Computed values

formula & symmetry & system & theory & result \\
\hline
GeSiO$_4$ & P2$_1$/c & Cr-for-Ge substitution, sublattice concentration 1/8 & r2SCAN+rVV10 & total magnetization of the cell 2 μB; highest spin moment of any atom 1.724 μB \\
NiCuIn & P3m1 & (11-20) surface, 4.2 Å film & LDA & surface energy γ 1.34 J/m2 \\